the gas-phase ligand exchange InF3 + Zn(C2H5)2 → In(C2H5)F2 + Zn(C2H5)F | ωB97X-D3(BJ) | In-F distance (reacting bond in the first reactant): 1.92 Å | In-F Mayer bond order (reacting bond in the first reactant): 0.91 | Hirshfeld charge on the In in the first reactant: 0.99 e | Zn-C distance (reacting bond in the second reactant): 1.96 Å | Zn-C Mayer bond order (reacting bond in the second reactant): 0.97 | Hirshfeld charge on the Zn in the second reactant: 0.48 e